Calculated properties

orthorhombic CuFeF4 (Pbcn, No. 60) by PBE+U -> heat of formation -2.18 eV atom⁻¹
orthorhombic Nb5VRhNi (Pmm2, No. 25) by AM05 -> DOS near E_F (about ±0.2 eV) 0.905 states/eV per atom
trigonal NbCr3Al2C2 (P3m1, No. 156), -1% (0001) biaxial strain by HISS -> theoretical energy band gap 0.00 eV
CsCl-type tin telluride, at a pressure of 8 GPa by HSEsol -> DOS near E_F (about ±0.2 eV) 0.539 states/eV per atom, mean Fermi speed 10.90 10⁵ m/s
cubic BaPtSi (P213, No. 198) by PET-MAD-S 1.6 (machine-learned potential) -> heat of formation -1.09 eV atom⁻¹
tetragonal Fe4IrCoSi2 (P-4m2, No. 115) by r²SCAN -> DOS near E_F (about ±0.2 eV) 0.413 states/eV per atom, spin polarization near the Fermi level 3.64 %, polycrystalline shear modulus in the Voigt-Reuss-Hill approximation 92.27 GPa, Hill-averaged Young's modulus 243.8 GPa, elastic modulus C11 388.3 GPa, elastic modulus C12 96.10 GPa
Hf2TiSnTe6S2 (P2/m) by rev-vdW-DF2 -> DOS near E_F (about ±0.4 eV) 0.415 states/eV per atom
monoclinic InAl5Sb6 (Pm, No. 6), -1% (001) biaxial strain by PBEsol -> lattice constant a 7.545 Å, b-axis lattice constant 4.362 Å, unit-cell edge length c 10.84 Å, theoretical density 4.565 g/cm3, mean distance to the closest neighbouring atom 2.666 Å, d_min(Sb–first shell) 2.633 Å
trigonal Zr2PtS6 (P-31m, No. 162), +1% (0001) biaxial strain by PET-MAD-S 1.6+D3(BJ) (machine-learned potential) -> average volume per atom 22.1 Å3/atom
orthorhombic silicon diselenide, -1.5% (001) biaxial strain by r2SCAN+D3(BJ) -> lowest optical phonon frequency at Γ (imaginary shown as negative) 57.81 1/cm
rhombohedral Sc4PdAg2Ga (R-3m, No. 166) by WC -> DOS near E_F (about ±0.2 eV) 0.829 states/eV per atom
rhombohedral potassium hexafluorobismuthate (R-3, No. 148) by HISS -> theoretical energy band gap 6.75 eV
CrRu2MgZn (Pmmn), +1.5% biaxial strain in the (100) plane by HSE06 -> theoretical energy band gap 0.00 eV
trigonal In7GaSe4S4 (P3m1, No. 156), (0001) biaxial strain, ε_∥ = +3%, ε_⊥ = 0 by TM -> theoretical lowest direct band-gap energy E_dir 0.504 eV
Co3P2O8 (Cmce) by PET-OMat-S (machine-learned potential) -> lowest optical phonon frequency at Γ (imaginary shown as negative) 123.0 1/cm
orthorhombic Hf3Fe (Cmcm, No. 63), +1% (001) biaxial strain by CHGNet 0.3.0 (machine-learned potential) (remark: doubtful: it relaxed to a cell whose proportions differ from the given one's by over 8%) -> average volume per atom 19.3 Å3/atom